| Compound | Space group | System | Functional | Remark | Surface energy [J/m²] |
|---|---|---|---|---|---|
| La3Al2Sn2(100) | Immm | film 4.4 angstroms in thickness | HSEsol | doubtful: it includes the strain energy of another functional's geometry | 1.15 |